Computed values

When BaCuBi [P6_3/mmc, no. 194] is calculated with r2SCAN+rVV10, the net magnetic moment is 0.0 μB per atom.

We ran DFT-HSE06 on γ-dicalcium silicate [Pnma, no. 62] and found that its net magnetic moment is 0.0 μB per atom.